Computed values

PET-OMat-S (machine-learned potential) run on hafnium titanium vanadium oxide HfTi2VO8 (space group No. 115) (remark: without LO-TO splitting) finished: highest Γ-point phonon frequency = 692 cm-1
PBE+D3 run on trigonal Te (space group P3121), +2.4% biaxial strain in the (0001) plane finished: wavenumber of the lowest-lying optical phonon at the Brillouin zone centre (negative if imaginary) = 81.08 cm-1
PET-OMat-S (machine-learned potential) run on SrAs2O6 (space group No. 162), using the CaAs2O6 cell parameters finished: G_Hill = 69.03 GPa, isotropic Young's modulus in the Voigt–Reuss–Hill (VRH) scheme = 180.1 GPa, C11 = 320.4 GPa, C12 = 138.0 GPa, C13 = 93.97 GPa, C33 = 173.9 GPa
r²SCAN run on intermetallic ErCuSn (space group No. 216), using the ErAuSn cell parameters finished: mean density of states in a window of roughly ±0.2 eV centred on E_F = 2.523 states/eV per atom, Fermi-surface average of v_F = 0.473 10⁵ m/s, spin polarization near E_F = -94.50 %, largest local magnetic moment (spin contribution) = 2.798 μ_B
GGA-PBE run on W3GeSi5 (space group No. 42), at p = 4 GPa finished: average volume per atom = 13.7 Å³ per atom
GGA-PBEsol run on B8 AlP, +0.5% biaxial strain parallel to (0001) finished: theoretical band gap = 0.00 eV [experiment: unstrained AlP (phase not stated): band gap 2.5 eV (at 0 or 4 K)]
HSE06@PBE run on calcium beryllium arsenide CaBe2As2 (space group No. 164), uniaxial strain ε = +2% along [0001] finished: theoretical band gap = 1.41 eV
rev-vdW-DF2 run on Ge4SSe2Te (space group Pm), +2% biaxial strain in the (001) plane finished: a-axis lattice constant = 4.552 Å, b = 3.998 Å, unit-cell edge length c = 10.98 Å, mass per unit volume = 5.052 g cm⁻³, ⟨d_NN⟩ = 2.559 Å, d_min(Ge–first shell) = 2.406 Å
PET-MAD-S 1.6 (machine-learned potential) run on Ti3MoSi3Ge (space group Pmm2) finished: wavenumber of the lowest-lying optical phonon at the Brillouin zone centre (negative if imaginary) = -110.5 cm-1
PBEsol+D3 run on ordered CdS0.5Se0.5 (space group No. 123), +1.6% strain along [001], no Poisson relaxation finished: strain energy = 2.761 meV/atom, stress along the uniaxial loading direction (positive for tension) = 2.435 GPa
HSE06@PBE run on ordered GaSe0.5S0.5 (space group No. 186), -1.5% biaxial strain parallel to (0001) finished: theoretical band gap = 2.19 eV
GGA-PBE run on intermetallic MnFePtNi9 (space group No. 38), uniaxial strain ε = +4.5% along [100] finished: mean density of states in a window of roughly ±0.4 eV centred on E_F = 1.154 states/eV per atom, spin polarization near E_F = -39.11 %, largest local magnetic moment (spin contribution) = 3.309 μ_B
PET-OMat-S (machine-learned potential) run on VTi3Si3Ge (space group No. 6) finished: G_Hill = 76.66 GPa, isotropic Young's modulus in the Voigt–Reuss–Hill (VRH) scheme = 195.1 GPa
GGA-PBEsol run on yttrium scandium tantalum oxide YScTa2O8 (space group No. 3) finished: d_min(Y–first shell) = 2.184 Å, distance from Y to its farthest first-shell neighbor = 2.326 Å
r²SCAN run on MnFe2Co3 (space group Pmmm) finished: theoretical band gap = 0.00 eV
rev-vdW-DF2 run on WVMo2S8 (space group P-6m2) finished: average volume per atom = 17.7 Å³ per atom
GGA-PBEsol run on strontium lead zirconium oxide SrPbZr2O6 (space group No. 38) finished: mass per unit volume = 6.780 g cm⁻³, ⟨d_NN⟩ = 2.148 Å, a-axis lattice constant = 4.146 Å, b = 8.201 Å, unit-cell edge length c = 8.259 Å, avg. NN distance at the Sr site (8 neighbors) = 2.742 Å
GGA-PBE run on Sn2GeMgO4, 2D form (remark: doubtful) finished: ionization potential (IP) = 4.58 eV
rev-vdW-DF2 run on BeGeCTe (space group R3m) finished: mean density of states in a window of roughly ±0.2 eV centred on E_F = 0.526 states/eV per atom, Fermi-surface average of v_F = 7.164 10⁵ m/s
rigid-ion Morse (force field) run on barium strontium titanium oxide BaSrTi2O6 (space group No. 99), +1.5% biaxial strain parallel to (001) (remark: doubtful) finished: strain energy = 3.935 meV/atom, avg. in-plane stress (+ = tension) = 3.266 GPa
MACE-MPA-0 (machine-learned potential) run on potassium iron hafnium oxide KFeHf2O6 (space group No. 38) (remark: not the ground state) finished: average volume per atom = 14.1 Å³ per atom
GGA-PBEsol run on yttrium scandium aluminum nitride YScAlN3 (space group No. 65) finished: theoretical band gap = 0.23 eV
LDA run on h-Al2Ti, (001) plane strained biaxially by +1.5%, remaining dimensions unchanged finished: mean density of states in a window of roughly ±0.2 eV centred on E_F = 0.450 states/eV per atom, strain energy = 5.413 meV/atom, avg. in-plane stress (+ = tension) = 4.053 GPa
r²SCAN run on HfTiO4 (space group C2/m), +3% uniaxial strain along [010] finished: directional harmonic mean hole mass ⟨1/m_h*⟩⁻¹ = 1.911 m₀
PET-OMat-S (machine-learned potential) run on Pb2SSe, sheet finished: mean in-plane stiffness (2D Young's modulus) = 33.86 N/m
HSE run on CuAu-ordered Al0.5Ga0.5As, +1% strain along [100], no Poisson relaxation finished: theoretical minimum direct band gap = 1.986 eV
PET-OMat-S (machine-learned potential) run on H2MnFeO4 (space group Pmc21), -0.5% uniaxial strain along [010] finished: strain energy = 0.100 meV/atom, stress along the uniaxial loading direction (positive for tension) = -0.684 GPa
LDA run on yttrium tantalum oxide YTaO4 (space group No. 12) finished: average electron effective mass = 1.07 m₀
HSE06@PBE run on Li4Cl3Br (space group C2/m), +3% biaxial strain in the (001) plane, other dimensions held finished: theoretical minimum direct band gap = 6.573 eV
GGA-PBE run on Ti4CdP4S (space group No. 139) (remark: doubtful: it includes the strain energy of another functional's geometry) finished: enthalpy of formation = -0.61 eV/atom
GGA-PBEsol run on GaI3, sheet, on the lattice of InI3 finished: theoretical minimum direct band gap = 1.579 eV
GGA-PBEsol run on lithium cerium oxide Li8CeO6 (space group No. 148) finished: directional harmonic mean hole mass ⟨1/m_h*⟩⁻¹ = 2.059 m₀